Simulation summary

[r²SCAN] Mo₃Al₄Ge₂ (C2), neutral missing Mo atom (VMo): change of the net moment by a vacancy = 0.00 μB
[r²SCAN] Nb₄GaC₃ (P6₃/mmc), neutral missing C atom (VC): change of the net moment by a vacancy = 0.00 μB